Relaxed structures from a DFT study of these cases:
- a (001) superlattice of perovskite SrTiO3 and SrZrO3; 3 and 1 cation planes in turn, stress-free
- perovskite SrZrO3; stress-free

They can include metastable forms, forms that only their symmetry keeps from distorting, and reference structures, such as a clean host or a free molecule. Many lattices were held, and may come from another functional. Learned potentials proposed many of the starting structures, and made any amorphous part.

A crystal, started in the perovskite structure (Sr4Ti3ZrO12), relaxed in PBEsol with the lattice free:
{"group": "Pc", "cell": {"a": 15.761, "b": 5.584, "c": 5.584, "beta": 90.08}, "sites": [["O", "2a", 0.1145, 0.0685, 0.3266], ["O", "2a", 0.131, 0.4322, 0.6902], ["O", "2a", 0.2556, 0.217, 0.0166], ["O", "2a", 0.3704, 0.4946, 0.2689], ["O", "2a", 0.3861, 0.0105, 0.7532], ["O", "2a", 0.5002, 0.2826, 0.0175], ["O", "2a", 0.6144, 0.0007, 0.7637], ["O", "2a", 0.6303, 0.4968, 0.7612], ["O", "2a", 0.7443, 0.2176, 0.0171], ["O", "2a", 0.8588, 0.4983, 0.2667], ["O", "2a", 0.8741, 0.0042, 0.7606], ["O", "2a", 0.9892, 0.2821, 0.0109], ["Sr", "2a", 0.2578, 0.2473, 0.4938], ["Sr", "2a", 0.5, 0.2508, 0.49], ["Sr", "2a", 0.7436, 0.2487, 0.4934], ["Sr", "2a", 0.9855, 0.2534, 0.5056], ["Ti", "2a", 0.3774, 0.2506, 0.987], ["Ti", "2a", 0.6218, 0.2501, 0.9878], ["Ti", "2a", 0.8663, 0.25, 0.9918], ["Zr", "2a", 0.122, 0.2496, 0.0064]]}

A crystal, started in the perovskite structure (Sr4Ti3ZrO12), relaxed in r2SCAN+rVV10 with the lattice free:
{"group": "Pc", "cell": {"a": 15.819, "b": 5.585, "c": 5.588, "beta": 90.08}, "sites": [["O", "2a", 0.0111, 0.274, 0.9899], ["O", "2a", 0.1281, 0.0057, 0.2418], ["O", "2a", 0.1394, 0.4968, 0.7328], ["O", "2a", 0.2558, 0.226, 0.985], ["O", "2a", 0.3719, 0.4964, 0.2398], ["O", "2a", 0.3836, 0, 0.7361], ["O", "2a", 0.4998, 0.2743, 0.9847], ["O", "2a", 0.6159, 0.0097, 0.2465], ["O", "2a", 0.6276, 0.4948, 0.7318], ["O", "2a", 0.7444, 0.2254, 0.9861], ["O", "2a", 0.8714, 0.4315, 0.3113], ["O", "2a", 0.8837, 0.0686, 0.6742], ["Sr", "2a", 0.0145, 0.2524, 0.4948], ["Sr", "2a", 0.2563, 0.2488, 0.504], ["Sr", "2a", 0.4998, 0.2507, 0.5066], ["Sr", "2a", 0.7418, 0.248, 0.5035], ["Ti", "2a", 0.1336, 0.2502, 0.0068], ["Ti", "2a", 0.3781, 0.25, 0.0102], ["Ti", "2a", 0.6224, 0.2505, 0.0107], ["Zr", "2a", 0.8779, 0.2498, 0.9939]]}

A crystal, started in the perovskite structure (Sr4Ti3ZrO12), relaxed in LDA with the lattice free:
{"group": "Pc", "cell": {"a": 15.652, "b": 5.525, "c": 5.513, "beta": 90.11}, "sites": [["O", "2a", 0.1138, 0.0718, 0.3294], ["O", "2a", 0.1313, 0.4287, 0.6859], ["O", "2a", 0.2556, 0.2156, 0.0144], ["O", "2a", 0.3701, 0.4946, 0.2648], ["O", "2a", 0.3867, 0.0087, 0.751], ["O", "2a", 0.5002, 0.2848, 0.0142], ["O", "2a", 0.6137, 0.002, 0.7586], ["O", "2a", 0.6308, 0.4999, 0.2608], ["O", "2a", 0.7442, 0.2155, 0.0128], ["O", "2a", 0.858, 0.4973, 0.2636], ["O", "2a", 0.8743, 0.0026, 0.7584], ["O", "2a", 0.989, 0.2838, 0.0072], ["Sr", "2a", 0.2586, 0.2473, 0.4948], ["Sr", "2a", 0.5003, 0.2502, 0.4928], ["Sr", "2a", 0.7437, 0.2494, 0.4996], ["Sr", "2a", 0.985, 0.2529, 0.5103], ["Ti", "2a", 0.3776, 0.2505, 0.9906], ["Ti", "2a", 0.6218, 0.2502, 0.9927], ["Ti", "2a", 0.8663, 0.2498, 0.0008], ["Zr", "2a", 0.1221, 0.2498, 0.0065]]}
